Calculated properties

Within DFT-PBEsol, Sn in fcc Rh (at the Σ3 (112)[1-10] STGB) (boundary loaded with 1.41 solute atoms per nm²) (remark: the same calculation in r2SCAN missed its lab check) is found to have a most negative segregation energy among the sites, from the most stable site in bulk Rh (negative = attractive) of -0.38 eV.